Calculated properties

DFT (r2SCAN) run on trigonal MgZrIrGa (space group #147) finished: net moment = 0.00 μB/atom
DFT (r2SCAN) run on Hf2Co2SnSb (space group P-4m2) finished: shear modulus = 64 GPa, Young's modulus = 166 GPa